A surface Ru atom (bonded to 6 Al and 4 Ru, and to C of the adsorbate; 0.1 Å above the adsorbate-free surface's top heavy atom; one of 2 alike) beside reacted tricarbonyl(2,3-dimethylbutadiene)ruthenium (split into C8H10O2Ru (on Al and Ru) and CO (on Ru)) on pristine RuAl (110) facet (adsorbed at an areal density of 1.00/nm²) was studied in r²SCAN on r²SCAN+rVV10 geometries (remark: other products may be lower), where its Bader charge of Ru (ground state) equals -1.46 e, its Bader charge of Ru (with the core hole, counting its charge) equals -1.35 e and its range of the initial-state Ru 3d5/2 shifts over the like atoms (highest less lowest) equals 0.17 eV.
Within r²SCAN on r²SCAN+rVV10 geometries, a surface Ru atom (bonded to H and 9 Ru, and to 2 C of the adsorbate; 0.1 Å above the adsorbate-free surface's top heavy atom) beside intact adsorbed acetylacetone (enol) on Ru(0001) (clean surface) (adsorbed at an areal density of 0.99/nm²) is found to have a Bader charge of Ru (ground state) of 0.01 e and a Bader charge of Ru (with the core hole, counting its charge) of -0.25 e.
A Ru substitutional on C (Ru<sub>C</sub>) in titanium carbosilicide [P6<sub>3</sub>/mmc, no. 194] was studied in DFT (r2SCAN), where its Bader charge of Ru equals -1.35 e, its magnetic moment of Ru equals 0.0 μB, its relaxation volume equals 17.4 Å³, its shortest Ru-Ti distance equals 2.20 Å and its shortest Ru-Si distance equals 2.65 Å.
Ru diffusion via vacancies in zirconium(IV) carbide [Fm-3m, no. 225] (substituting for C, as a complex with a vacant C site) was studied in DFT (r2SCAN), where its Bader charge of Ru (in the lowest state) equals -1.42 e, its magnetic moment of Ru (in the lowest state) equals 0.13 μB, its relaxation volume (in the lowest state) equals 15.8 Å³, its shortest Ru-Zr distance (in the lowest state) equals 2.33 Å and its shortest Ru-C distance (in the lowest state) equals 2.60 Å.
Within DFT (r2SCAN), Ru diffusion via vacancies in Ta<sub>4</sub>N<sub>3</sub> [I4/mmm, no. 139] (ordered compound, not a random alloy, X_Ta–V_Ta pair (X = migrating atom)) is found to have a Bader charge of Ru (in the lowest state) of -0.52 e, a magnetic moment of Ru (in the lowest state) of 0.0 μB, a relaxation volume (in the lowest state) of -0.8 Å³, a shortest Ru-N distance (in the lowest state) of 2.47 Å and a shortest Ru-Ta distance (in the lowest state) of 2.54 Å.
an interstitial Ru in phosphosilicate glass, one P to every eight Si (q = +1 e, averaged over the simulation cells) was studied in DFT (r2SCAN) (remark: the glass is a bond-switching model), where its Bader charge of Ru (at the transition state of migration) equals 0.78 e, its net spin moment (at the transition state of migration) equals 3 μB, its distance from Ru to its nearest atom (at the transition state of migration) equals 2.19 Å and its strain energy of the glass (at the transition state of migration) equals 0.63 eV.
Within DFT (r2SCAN), an Ru atom inserted into amorphous W<sub>4</sub>N (relaxation started from the biggest holes in the network, averaged over sites) (remark: a learned potential made the glass) is found to have a Bader charge of Ru (at rest) of -0.41 e, a Bader volume of Ru (at rest) of 15.4 Å³, a magnetic moment of Ru (at rest) of 0.0 μB and a distance from Ru to its nearest atom (at rest) of 2.06 Å.
Within r²SCAN+rVV10, Ru adatom on freestanding perfect graphene, biaxially stretched by 6% (adatom at its binding site) is found to have a Bader charge of Ru of 0.54 e, a Hirshfeld moment of Ru of 1.72 μB, a net spin moment of 2 μB and a shortest Ru-C distance of 2.24 Å.
Ru diffusion via vacancies in molybdenum monocarbide [P-6m2, no. 187] (substituting for Mo, as a complex with a vacant Mo site) was studied in DFT (r2SCAN), where its Bader charge of Ru (in the lowest state) equals 0.61 e, its magnetic moment of Ru (in the lowest state) equals 0.0 μB, its relaxation volume (in the lowest state) equals -3.7 Å³ and its shortest Ru-C distance (in the lowest state) equals 2.19 Å.